With HSE, we obtain for MoP<sub>4</sub>O<sub>12</sub> [P-1] a theoretical E<sub>g</sub> of 2.16 eV.